Computed values

amorphous HfO₂ surface bearing 6.7 OH groups per nm², reaction O-H* + Y(MeCp)3 → O-Y(MeCp)2* + MeCpH (Y(MeCp)3 = tris(methylcyclopentadienyl)yttrium) at a full inhibitor layer of (dimethylamino)trimethylsilane (bound by SiMe3(NMe2) + H* → SiC3H9* + C2H7N; 2.5 per nm²), 1.19 nm² cell; optB88-vdW//r2SCAN+rVV10 (remark: not checked against measurements; a surface atom is drawn up, over an unknown barrier; one patch of a glass that a learned potential made); reaction energy before product desorption, relative to the separated reactants 0.51 eV; ΔE_rxn (separated reactants → separated products) 1.33 eV
clean Cu(110), reaction [C5H14NSi]* + HfCl4 → Cl* + [C5H14NSi]HfCl3* at a full inhibitor layer of (dimethylamino)trimethylsilane (bound by SiMe3(NMe2) → SiC5H14N* + ½ H2; 1.9 per nm²), 1.08 nm² cell; r2SCAN+rVV10 (remark: not checked against measurements; from a constrained structure, not a true saddle; the top may be a constrained point on the way into the layer); ETS relative to the separated reactants -0.59 eV
clean W(110), reaction Mo(cht)(CO)3 → C10H7MoO3* + H* (by C-H scission; Mo(cht)(CO)3 = tricarbonyl(cycloheptatriene)molybdenum) at a full inhibitor layer of 3-hexyne (bound by hexyne → C6H9* + ½ H2; 3.4 per nm²), less one molecule per cell,, 1.48 nm² cell, gas at 10 Pa; transition-state theory on r2SCAN+rVV10 (remark: not checked against measurements; from a constrained structure, not a true saddle; no path to this product was searched; other bonds change too; the top may be a constrained point on the way into the layer; with estimated vibrations); log10 of the net rate per site in s⁻¹ at 150 °C, ignoring competing reactions -6.1; log10 of the net rate per site in s⁻¹ at 250 °C, ignoring competing reactions -5.8; log10 of the net rate per site in s⁻¹ at 350 °C, ignoring competing reactions -5.5
bare (100) face of TiN, reaction Y(MeCp)3 → C18H20Y* + H* (by C-H scission, on the surface's metal atoms; Y(MeCp)3 = tris(methylcyclopentadienyl)yttrium) at a full inhibitor layer of aniline (bound by aniline → C6H6N* + ½ H2; 4.5 per nm²), less one molecule per cell,, 1.78 nm² cell, gas at 10 Pa; transition-state theory on rev-vdW-DF2//r2SCAN+rVV10 (remark: not checked against measurements; a higher saddle may lie on the way; no saddle was found; the products lie above the transition state; with estimated vibrations); log10 of the probability of reaction per gas-surface collision at 250 °C -15.4
Ru(0001), with a quarter layer of O in hcp hollows (2×2), reaction MoCl5 → MoCl4* + Cl* at a full inhibitor layer of aniline (bound by aniline → C6H6N* + ½ H2; 4.0 per nm²), less one molecule per cell,, 1.76 nm² cell, gas at 10 Pa; transition-state theory on optB88-vdW//r2SCAN+rVV10 (remark: not checked against measurements; with estimated vibrations); Arrhenius activation energy at 400 °C, relative to the adsorbed state 0.74 eV; base-10 logarithm of the unimolecular rate constant from the adsorbed state in s⁻¹ at 400 °C 7.7; decadic logarithm of the reverse reaction rate constant, k in s⁻¹, at 400 °C 12.3; log10 of the forward rate per site in s⁻¹ at 400 °C, ignoring the reverse reaction 4.1
methylated amorphous SiO2 (a model of SiOCH), with 2.8 Si-CH3 and 1.4 OH per nm², carrying the product of O-H* + Mo(cht)(CO)3 → O-Mo(CO)3(cht·H)*, reaction Mo(CO)3(cht·H)* + H2 → Mo(CO)2(cht·H)(H2)* + CO, 1.45 nm² cell, gas at 10 Pa; transition-state theory on ωB97M-V//r2SCAN+rVV10 (remark: not checked against measurements; an unconfirmed saddle; one patch of a glass that a learned potential made; the ligand could probably leave far faster unaided; the precursor's own reaction is doubtful; the slab may have a lower form; with estimated vibrations); log10 of the net rate per site in s⁻¹ at 150 °C, ignoring competing reactions -6.5; log10 of the net rate per site in s⁻¹ at 250 °C, ignoring competing reactions -4.8; log10 of the net rate per site in s⁻¹ at 350 °C, ignoring competing reactions -3.7; log10 of the net rate per site in s⁻¹ at 450 °C, ignoring competing reactions -2.9